First-principles data

| Formula | Symmetry | System | Method | Remark | Result | measured |
|---|---|---|---|---|---|---|
| NaLiRaSnSe4 | I-4 | - | DFT (r2SCAN) | - | lowest zone-centre optic mode frequency (negative when imaginary) 56.08 cm^-1; one-third of the trace of the high-frequency dielectric tensor 4.969; direction-averaged n(0) 2.229; birefringence Δn (ne − no) -0.008 | - |
| indium gallium yttrium nitride InGaY₂N₄ | R3m, No. 160 | uniaxially strained by +2.4% along [11-20] | DFT (r2SCAN) | - | volume 16.0 Å3/atom | - |
| magnesium zinc oxide MgZnO₂ | P-6m2, No. 187 | (10-10) biaxial strain, ε∥ = +3%, ε⊥ = 0 | DFT (PBEsol) | - | elastic strain energy 16.42 meV atom⁻¹; half-trace of the in-plane stress tensor (compression negative) 8.150 GPa | - |
| SrCaNI | P-6m2 | - | DFT (PBEsol) | - | second-order elastic constant C33 92.69 GPa; second-order elastic constant C44 27.32 GPa; Poisson's ratio (Voigt–Reuss–Hill average) 0.249; polycrystalline longitudinal sound velocity 4.458 km/s; shear sound speed (polycrystalline) 2.579 km/s; Debye temperature (elastic) 295.2 K | - |
| Sc₂NS | R3m, No. 160 | - | BEEF-vdW | - | DOS near EF (about ±0.2 eV) 0.480 states/eV per atom; ⟨vF⟩ 3.236 10⁵ m/s | - |
| Zr2Si | P-62m | - | DFT (PBEsol) | - | calculated bandgap 0.00 eV | Zr2Si (tetragonal, I4/mcm): band gap 0 eV (metallic, no gap) |
| cadmium aluminum fluoride CdAlF₆ | R-3m, No. 166 | using the CdTlF₆ cell parameters | r2SCAN+SOC | - | calculated bandgap 0.00 eV | - |
| Hg₂Mg₄SeTe₅ | P3m1, No. 156 | - | B3PW91 | - | calculated direct gap Eg,dir 1.054 eV | - |
| Ti₂Nb intermetallic | Cmcm, No. 63 | - | HSEsol+SOC | - | calculated bandgap 0.00 eV | Ti2Nb (phase not stated): band gap 0 eV (a metal, no gap) |
| Mo3S3Se2Te | P3m1 | - | PET-MAD-S 1.6 (machine-learned potential) | doubtful: it includes the strain energy of another functional's geometry | heat of formation -0.53 eV per atom | - |
| tantalum titanium niobium silicide TaTiNb₄Si₄ | P4/m, No. 83 | -0.5% equibiaxial strain in (001) | hybrid DFT (HSE06) | - | calculated bandgap 0.00 eV | - |
| KLiMgO2 | C2/m | - | vdW-DF-cx | - | average electron effective mass 0.43 m₀ | - |